DFT results

We ran PBE0@PBE on a SnGeSSe(112̄0) slab in R3m (6.0 Å film) and found that its theoretical smallest direct gap is 2.380 eV.
We ran GGA-PBE on La5YO9 in P3m1 and found that its lattice constant a is 3.902 Å and its lattice constant c is 18.41 Å.
When a (001) slab of vanadium dioxide(R) (4.2 Å film) is calculated with GGA-PBEsol, the work function is 4.8 eV. In the lab, VO2 (P21/c) shows a work function of 4.81 eV.
When a neutral vacant Ge site (Va_{Ge}) (14-fold site) in W₂Ge₃ in I4/mmm (25-atom cell) is calculated with PW91, the density of states within about 0.4 eV of the Fermi level is 0.579 states/eV per atom.